{"formula": "In2O3: In2O3 with 3 O and 1 H added, in charge state −1, structure ba4fbf", "xc": "PBEsol", "energy change from the start [eV]": 0.07}
{"formula": "Si: silicon with 1 B and 1 C added, in charge state +1, structure 2f9650", "xc": "PBEsol", "energy change from the start [eV]": 0.21}
{"formula": "HfN/HfO2/SiO2 (t_HfO2 = 2.6 nm, t_SiO2 = 0.5 nm, O plane with 2 C + 1 N, contact plane with 3 Ga, 2nd plane with 3 C + 1 vac.)", "xc": "PBE", "threshold voltage (Vt) [V]": 0.0999, "log10 of the gate leakage current density [A/cm²]": -5.37, "effective work function of the gate electrode (Φ_m,eff) [eV]": 4.31, "W_sep [J/m^2]": 5.92}
{"formula": "monoclinic Rb3LaF6", "sg": "P2_1/c, #14", "xc": "DFT (r2SCAN)", "E_form [eV per atom]": -3.51}